Calculated properties

Crystal & Symmetry & Case & Functional & Remark & Result \\
\hline
orthorhombic Cs$_2$GeF$_2$Br$_2$Cl$_2$ & Fmmm, orthorhombic & - & PBEsol & - & calculated E$_g$ 2.4 eV \\
Br1 Cl2 Li2 Rb1 & Immm & +1.6% strain applied along the [010] axis & N12-SX & - & calculated E$_g$^dir 6.107 eV \\
orthorhombic SnBr$_2$ & Pnma, orthorhombic & - & r2SCAN+rVV10 & - & conduction-band effective mass 0.57 m₀ \\
trigonal ZrCo$_2$P$_2$ & P$\bar{3}$m1, trigonal & - & HSE06 & - & calculated E$_g$ 0.0 eV \\
tetragonal Ru$_2$NiGa$_2$ & I4mm, tetragonal & - & MACE-MPA-0 (machine-learned potential) & - & average volume per atom 13 Å³ per atom \\
PbTiAs2O8 & C2/m & - & SCAN & - & absorption edge at α = 10 μm⁻¹ 3.516 eV; reflectance R at λ = 589 nm 13.55 %; refractive index at 589 nm 2.165; Im(ñ) at 589 nm 0.000; refractive index at 193 nm 2.035; Im(ñ) at 193 nm 1.257 \\
trigonal ScHfTaO$_6$ & P$\bar{3}$1c, trigonal & (0001)-plane biaxial strain: -2.25% & PET-OMat-S (machine-learned potential) & - & average volume per atom 12 Å³ per atom \\
triclinic C$_{14}$H$_{12}$N$_2$O$_4$ & P$\bar{1}$, triclinic & - & rVV10 & - & formation energy per atom -0.3 eV/atom \\
hexagonal InNi$_5$ & P$\bar{6}$2m, hexagonal & - & WC & - & total magnetic moment per atom 0.2 μB/atom \\
GeSeTe & - & atomically thin sheet, strained +0.5% along both in-plane axes & MS2 & doubtful & work function 5.2 eV \\
tetragonal Li$_4$UO$_5$ & I4/m, tetragonal & (001)-plane biaxial strain: +1.5% & PBEsol & - & calculated E$_g$^dir 2.175 eV \\
trigonal CuAu$_2$In$_2$ & P$\bar{3}$m1, trigonal & - & PET-OMat-S (machine-learned potential) & - & average volume per atom 20 Å³ per atom \\
tetragonal HgTiPt$_6$ & P4/mmm, tetragonal & - & LAK & doubtful: it includes the strain energy of another functional's geometry & formation energy per atom -0.4 eV/atom \\
rhombohedral KInC$_2$O$_6$ & R$\bar{3}$, rhombohedral & - & mBEEF & - & absorption edge at α = 10 μm⁻¹ 5.306 eV; reflectance R at λ = 589 nm 5.994 %; refractive index at 589 nm 1.648; Im(ñ) at 589 nm 0.000; refractive index at 193 nm 1.821; Im(ñ) at 193 nm 0.329 \\
C4H6N2Te2Ge & Pmmn & at 3 GPa & HSE06+D3(BJ) & - & calculated E$_g$^dir 2.862 eV \\
tetragonal Hf$_3$Au$_5$ & P4/mmm, tetragonal & - & BEEF-vdW & - & formation energy per atom -0.5 eV/atom \\